First-principles data

V_O complex with 2 N replacing 2 neighboring O, near the a-Al₂O₃/a-InGaZnO₄ interface, 0.7 Å into the amorphous InGaZnO4 from interface 2 by HSE06 hybrid DFT (remark: one site in one model; the defect moves or rebonds away from this site; this method missed its lab check) => isotropic hyperfine coupling constant A_iso of the 14N nucleus with the most spin density, charge state +1 34.0 MHz